compound; space group; system; theory; remark; result
amorphous indium-zinc oxide (1:3 In:Zn); -; "O atom (bonded to 1 In and 3 Zn; 3.40 Å from the defect) at an O vacancy holding one H (charge +1; as H on metal; the missing O was bonded to 2 In and 1 Zn; nearest metals Zn at 1.8 Å, In at 2.1 Å, Zn at 2.7 Å, In at 2.7 Å and Zn at 2.9 Å)"; LAK on r²SCAN geometries; "such values missed their lab check; a learned potential made the glass; includes a lasting rearrangement of the glass"; quadrupole coupling C_Q of ¹⁷O 3.02 MHz
ytterbium-doped wurtzite GaN (33.3% of cation sites); -; stress-free, one quasi-random Ga32Yb16N48 cell, uniform polarization reversal through the layered hexagonal structure; DFT (r2SCAN); not checked against measurements; "switching barrier 247.9 meV per formula unit; energy of the reversed state relative to the start, with the dopants left in place 1.4 meV per formula unit; spontaneous polarization (half the charge switched along c) 109.4 μC/cm²"
thermal ALD of Rh on Rh(111) from RhCp(CO)2, then H2O2; -; doses: 10 Pa for 2 s then 100 Pa for 10 s, with 5 s purges; a mean-field microkinetic model on optB88-vdW//rev-vdW-DF2 (worse than guessing on published processes); "this model missed its lab check; depends on steps whose barriers are unknown; the model has no sink for the precursor's carbon, so any that stays limits growth; no sign that the precursor is stable"; highest temperature of the ALD window (scanned from 50 to 400 °C) 400 °C
wurtzite gallium mononitride; -; substitutional Al on the Ga site complexed with a N interstitial (Al_Ga–Nᵢ), charge 0, spin 1/2, about C1 symmetry; r²SCAN on HSE06 geometries; -; "net spin on all the Al atoms 0.01 electrons; net spin on all the Ga atoms 0.06 electrons; net spin on all the N atoms 0.93 electrons"
2×1-reconstructed clean Ge(001) surface at +1.5% biaxial in-plane strain; -; reaction SiH3CH3(g) → SiH2CH3* + H* (dissociative adsorption) at the two atoms of one dimer (bare Ge and bare Ge), 2.64 nm² cell; RPBE//r²SCAN+rVV10; r2SCAN+rVV10 missed its lab check on barriers; "activation barrier (from the adsorbed state) 0.48 eV; transition-state energy (relative to the separated reactants) 0.73 eV; reverse barrier 1.54 eV; overall barrier (largest rise from any state to a later one) 0.73 eV"
bare rutile TiO2(110); -; ordered monolayer of the thiol C4H10S (R-SH → RS* + H*, R = butyl, H* on a surface anion), 2.61 molecules per nm², 1 per cell; rev-vdW-DF2; "this kind of calculation missed its lab check; sensitive to the slab's thickness; such tilts were far too large"; tilt of the tails from the surface normal 61 degrees
antipolar ZrO₂ (orthorhombic, Pbca, No. 61) with site occupancies of 12.5% La (cation) and 6.25% F (anion); -; stress-free, one quasi-random Zr28La4O60F4 cell; r²SCAN+rVV10; -; "effective coordination number of La 7.0; mean bond length of La 2.395 Å; effective coordination number of Zr 6.7; mean bond length of Zr 2.152 Å; effective coordination number of O 3.3; mean bond length of O 2.161 Å"
I in place of one Ti atom in the top plane of the Si/Ti-terminated C54-TiSi2(131) surface; -; axes a < b < c, I relaxes off the site; rev-vdW-DF2; metastable, as the impurity lies lower away from the site; "height of I above the clean surface's top atoms 1.73 Å; displacement of I from the lattice site 2.27 Å; distance from I to the nearest Si 2.80 Å; distance from I to the nearest Ti 2.95 Å; Bader charge of I -0.41 e; largest displacement of a host atom 0.19 Å"
amorphous Ga-Zn oxide (Ga:Zn = 5:1); -; H on metal at an O vacancy holding one H (charge +1); DFT (r2SCAN); "such values missed their lab check, which had only other elements; a learned potential made the glass; some sites include a lasting rearrangement of the glass"; "size of the quadrupole coupling C_Q of ²H (mean over 6 sites) 0.080 MHz; size of the quadrupole coupling C_Q of ²H (lowest of 6 sites) 0.060 MHz; size of the quadrupole coupling C_Q of ²H (highest of 6 sites) 0.106 MHz; scatter (1σ) of the size of the quadrupole coupling C_Q of ²H (over 6 sites) 0.016 MHz"
gas-phase reaction InMe3(PMe3) → InMe3 + PMe3; -; -; a collision-limit estimate on CCSD(T)//PBE0-D3(BJ); not checked against measurements; "log10 of an upper bound on the high-pressure rate constant in s⁻¹ (200 °C) 10.4; log10 of an upper bound on the high-pressure rate constant in s⁻¹ (300 °C) 11.8; log10 of an upper bound on the high-pressure rate constant in s⁻¹ (400 °C) 12.7"
amorphous In-Ga-Zn oxide (In:Ga:Zn = 4:1:1); -; "Ga atom (bonded to 4 O; 3.78 Å from the defect) at interstitial H (charge -1; as H on metal; nearest metals Zn at 1.7 Å, Ga at 1.7 Å, Zn at 2.3 Å, Zn at 2.7 Å and Ga at 3.1 Å)"; DFT (r2SCAN); "not checked against measurements; a learned potential made the glass; usually not the lowest form at this charge; without the cell's charged background, about 0.2 eV higher per unit of positive charge; with the core hole its sign may differ"; "initial-state Ga 1s binding-energy shift (relative to its element's mean in the defect-free film) -0.06 eV; initial-state Ga 1s binding-energy shift (relative to the same atom without the defect) -0.12 eV"
gallium-doped wurtzite Al₀.₇₅Sc₀.₂₅N (16.7% of cation sites); -; (0001) film at -1% biaxial strain, one quasi-random Al28Sc12Ga8N48 cell; DFT (PBEsol); the same calculation in HSE06 missed its lab check; calculated band gap (counting any defect levels) 3.59 eV
conversion of adsorbed AlH(CH₃)₂ and adsorbed CoCl₂ into adsorbed AlH(CH₃)₂Cl and adsorbed CoCl on Al/Co-terminated CoAl(110); -; -; harmonic transition-state theory on RPBE//rev-vdW-DF2; "the program warned about an electronic state; close to its periodic image, so may depend on the cell's size; only an estimate, as no saddle converged; further bonds break past the saddle"; "log10 of the forward rate constant in s⁻¹ (200 °C, per site at unit coverages) 8.9; log10 of the forward rate constant in s⁻¹ (300 °C, per site at unit coverages) 9.4; log10 of the forward rate constant in s⁻¹ (400 °C, per site at unit coverages) 9.7; log10 of the backward rate constant in s⁻¹ (300 °C, per site at unit coverages) 6.4"
monoclinic (P21/c) ZrO2 with Ge on 6.25% of the cation sites, with the dopants filling adjacent cation planes in turn, normal to the polar phase's b axis; -; stress-free, Zr30Ge2O64 cell; DFT (r2SCAN); -; "mean static permittivity (at fixed strain) 19.5; lowest principal static permittivity (at fixed strain) 16.4; middle principal static permittivity (at fixed strain) 20.0; highest principal static permittivity (at fixed strain) 22.0"
fluorine incorporated in place of oxygen in a low-density amorphous InGaZnO₄ network (mass density 5.24 g/cm³); -; at an O site originally bonded to Ga at 1.86 Å, Ga at 1.90 Å, Zn at 2.03 Å, Zn at 2.27 Å; DD-PBE0; "a learned potential made the glass; not checked against measurements; one site in one model"; "reaction energy of filling the O vacancy (negative if favourable) (from ½F2, charge 0 when empty and +1 when filled, Fermi level at the conduction band minimum) -3.91 eV; reaction energy of filling the O vacancy (negative if favourable) (from ½F2, charge +2 when empty and +1 when filled, Fermi level at the conduction band minimum) -4.46 eV"
amorphous SiO2 with 4.1 OH per nm²; -; "(cyclopentadienyl)tris(dimethylamido)hafnium adsorbed on a full inhibitor layer of 2,2,6,6-tetramethyl-3,5-heptanedione (enol) (bound by Hthd + OH* → C11H19O2* + H2O; 1.4 per nm²), 1.45 nm² cell"; transition-state theory on rev-vdW-DF2//r²SCAN+rVV10; "not checked against measurements; one patch of a glass that a learned potential made; the reference layer relaxed to a lower form; the slab has a lower form; with estimated vibrations"; "Arrhenius activation energy of molecular desorption (250 °C) 0.68 eV; log10 of the rate constant of molecular desorption in s⁻¹ (150 °C) 11.0; log10 of the rate constant of molecular desorption in s⁻¹ (250 °C) 12.5"
Si0.5Ge0.5(100)-(2×1), with one H on each dimer atom; -; "etch step (*Si)2Ge(OH)2 + H2O(g) + H2O(g) → (*Si)Ge(OH)3 + *SiH + H2O(g) (H2O breaking the Ge-Si back bond, with a second H2O as the proton's relay; once the site has reacted with 1 H2O), at the Ge that starts bonded to O at 1.79, O at 1.81, Si at 2.40 and Si at 2.41 Å, whose 2.40 Å bond breaks, 1.22 nm² cell"; HSE06-D3(BJ)//r²SCAN+rVV10; "r2SCAN+rVV10 missed its lab check on barriers; one random arrangement of the alloy"; "activation barrier (from the adsorbed state) 2.34 eV; transition-state energy (relative to the separated reactants) 1.30 eV; reverse barrier (from the adsorbed products) 1.57 eV"
threefold-coordinated Si atom with one dangling bond and three Si neighbours, near the interface between HfSiO₄ and Si(001); -; 0.7 Å into the Si from interface 1, the upper (001) face of Si against HfSiO4; hybrid DFT (HSE06); one site in one model; "net spin moment (charge state 0) 1 μB; length of the Si atom's shortest bond, to Si (charge state 0) 2.32 Å; intrinsic atomic orbital (IAO) charge of the Si atom (charge state 0) -0.03 e; largest Hirshfeld spin of one atom, on Si (charge state 0) 0.57 μB"
Si–Si bond rupture in aqueous medium with HCl as the etching species (silicon represented by the cluster Si(SiH₃)₂(OH)–SiH₃); -; 3 further explicit waters, etchant at 1 mol/L, its parts already together, direct path with no adduct; ωB97M-V/SMD//B3LYP-D4; this method missed its lab check; "electronic energy of the reactant complex relative to the separated reactants -40.3 kJ/mol; electronic energy of the transition state relative to the separated reactants (Si-Cl forms, Si-Si breaks and 2 H transfers) 69.8 kJ/mol; electronic energy of the product complex relative to the separated reactants -98.6 kJ/mol"
dissociative electron attachment to gas-phase CI₃ yielding I⁻ and CI₂; -; -; CCSD(T)//ωB97X-D3(BJ); not checked against measurements; thermochemical threshold energy at 0 K -1.13 eV
a free-standing (110) film of 6 cation layers cut from tetragonal (P42/nmc) Hf0.5Zr0.5O2; -; indexed on a 3.6 × 3.6 × 5.2 Å cell, Hf and Zr in alternate planes, at -3% biaxial strain, bare; r²SCAN on r²SCAN+rVV10 geometries; not checked against measurements; energy of the equally strained crystal that it was cut from relative to the bulk monoclinic (P21/c) phase without strain 224.7 meV per cation
gas-phase dissociative ionization e⁻ + SH(NMe2) → SH⁺ + NMe2 + 2 e⁻; -; -; B2GP-PLYP-D3(BJ)//ωB97X-D3(BJ); not checked against measurements; thermochemical threshold energy at 0 K 12.74 eV
YIr₃; R3̄m; r2SCAN structure; DFT (PBEsol); -; mean Fermi velocity 2.67 ×10⁵ m/s
gaseous ZnEt(py); -; name: ethyl(pyridine)zinc; ωB97M-V//ωB97X-D3(BJ); not checked against measurements; adiabatic electron affinity (the anion is in loosely held pieces) 0.60 eV
wurtzite ZnO; P63mc; Cu on Zn's site next to N on O's site, charge 0, spin 1, about C1 symmetry, nucleus: O with 3 Zn at 1.96 to 1.97 Å and 1 Cu at 2.02 Å, 2.02 Å from the atom with the most spin, mean of 2 alike; DD-PBE0 on HSE06 geometries; -; "isotropic ¹⁷O hyperfine coupling a -8.45 MHz; axial ¹⁷O hyperfine coupling b (A∥ = a + 2b) -4.75 MHz; quadrupole coupling eQVzz/h of ¹⁷O -0.54 MHz; net spin on the atom (in its Voronoi cell) 0.054 electrons"
SiBr₂Cl* → SiBr₂* + Cl* on the Si-terminated NbSi₂(101̄2) surface; -; -; optB88-vdW//rev-vdW-DF2; not checked against measurements; reaction energy (each species adsorbed separately) -0.26 eV
Ta₂Co; I4/mcm; -; r²SCAN + Boltzmann transport with electron-phonon scattering; this method missed its lab check; "phonon-limited resistivity at 295 K (along a) 46.5 μΩ cm; phonon-limited resistivity at 295 K (along c) 49.2 μΩ cm; phonon-limited resistivity at 295 K (from the conductivity's mean over directions) 47.4 μΩ cm; electron mean free path at 295 K, as ρλ over the phonon-limited resistivity 2.61 nm"
beta-Si3N4; P63/m; Si on N's site, charge +2, spin 1/2, on the N site with 3 Si at a mean 1.73 Å, about C1 symmetry, nucleus: N with 3 Si at 1.70 to 1.76 Å, 2.76 Å from the atom with the most spin; DD-PBE0 on HSE06 geometries; -; "isotropic ¹⁴N hyperfine coupling a 16.8 MHz; axial ¹⁴N hyperfine coupling b (A∥ = a + 2b) 6.19 MHz; quadrupole coupling eQVzz/h of ¹⁴N -1.75 MHz; net spin on the atom (in its Voronoi cell) 0.111 electrons"
Ge (Fd-3m) with P on 0.781% of the Ge sites (3.4×10²⁰ cm⁻³); -; periodic array of neutral dopants, at the undoped r2SCAN lattice, no spin-orbit coupling, conduction band edge taken at L; LAK on r²SCAN geometries; the same calculation in HSE06 missed its lab check; calculated change in the band gap (undoped host with as many electrons in jellium) -0.004 eV
Ta (elemental tantalum); Im3̄m; in compression along [111], other stresses relaxed; RPBE; -; "true compressive stress (at 0.8% compressive strain) 1.52 GPa; true compressive stress (at 2% compressive strain) 3.83 GPa; true compressive stress (at 4% compressive strain) 7.30 GPa; true compressive stress (at 6% compressive strain) 10.5 GPa; true compressive stress (at 8% compressive strain) 15.8 GPa"
fully strained Si₀.₇₅Ge₀.₂₅(001)-(2×1) on the Si lattice, H-covered, in-plane strain −1.0%; -; "reaction GeH4(g) + H* → GeH3* + H2(g) (exchange with a surface group; the molecule's Ge atom gives one of its own H atoms to the leaving group, and takes the surface's) at a surface Si atom, 2.36 nm² cell"; r²SCAN+rVV10; "not checked against measurements; one random arrangement of the alloy"; adsorption energy before reaction (negative if bound) -0.19 eV
free pair of neutral vanadium and antimony atoms; -; lowest electronic state found, head-on collision, by centre-of-mass energy; scalar-relativistic r²SCAN; not checked against measurements; "distance of closest approach (at 300 eV) 0.855 Å; distance of closest approach (at 1000 eV) 0.610 Å; distance of closest approach (at 3000 eV) 0.4278 Å"